First-principles data

DFT-LDA run on Pb3Ta3C4Ge2 in P3m1 finished: mean atomic volume = 19 A^3/atom
DFT (PBE) run on ScGaN2 in P3m1, trigonal finished: c33 = 197.2 GPa, c44 = 52.58 GPa
rev-vdW-DF2 run on YGe2SbTe5 in P3m1, trigonal, +2.4% uniaxial strain along [0001] finished: energy relative to the unstrained structure = 2.644 meV per atom, uniaxial tensile stress (negative in compression) = 1.159 GPa
SevenNet-l3i5 (machine-learned potential) run on TiCo2Al in P4/mmm, +2% biaxial strain in the (001) plane finished: mean atomic volume = 13 A^3/atom